{"compound": "BeAs2", "space_group": "P21/c", "system": "neutral native As interstitial, 48-atom supercell, As-rich conditions", "method": "HSE06 hybrid DFT", "remark": "doubtful: it includes the strain energy of another functional's geometry", "formation energy E_f [eV]": 2.71}
{"compound": "Ge3Te4", "space_group": "R-3m", "method": "PET-OMat-S (machine-learned potential)", "remark": "doubtful: it includes the strain energy of another functional's geometry", "E_f [eV per atom]": -0.04}
{"compound": "VAl2Cl8", "space_group": "C2/c", "system": "neutral vacancy on the Al sublattice, 44 atoms per supercell", "method": "r2SCAN+rVV10", "total magnetic moment per cell [μ_B]": 9, "largest single-site spin moment (m_max) [μ_B]": 2.521}
{"compound": "ordered Hg0.5Zn0.5S(010)", "space_group": "Cm", "system": "3.9 Å slab", "method": "r2SCAN meta-GGA", "theoretical smallest valence-to-conduction band gap at the same k-point [eV]": 2.109}
{"compound": "GdCuOSe(100)", "space_group": "P4/nmm", "system": "7.8 Å slab", "method": "HISS", "largest single-site spin moment (m_max) [μ_B]": 6.929}
{"compound": "ScZr5N6", "space_group": "C2/m", "system": "Sn substituting for Zr (site 3 of 3), 1 in 15", "method": "HSE06 hybrid DFT", "ΔE_sub [eV]": 6.48}
{"compound": "Na4RuH6", "space_group": "R-3c", "system": "Fe on the Ru site, 1 out of 4", "method": "HSE06 hybrid DFT", "theoretical widest gap in the density of states around EF [eV]": 3.360, "theoretical HOMO-LUMO energy gap ΔEHL [eV]": 3.360}
{"compound": "BaAgBi(11-20)", "space_group": "P-6m2", "system": "9.7 Å slab", "method": "DFT (PBEsol)", "γ_surf [J/m2]": 0.67}